First-principles data

Compound & Symmetry & System & Functional & Computed largest gap near EF [eV] & Computed gap between the highest occupied and lowest unoccupied levels [eV] \\
\hline
Sn4PtS8Se2 & No. 156 & As_Se (next to 3 Pt), 1/6 substitution & HSE06+D3(BJ) & 0.352 & 0.000 \\
ordered GaP0.75Sb0.25 & No. 38 & Ge_P (site 1 of 2), with 8.33% germanium & HSE06 hybrid DFT & 0.546 & 0.000 \\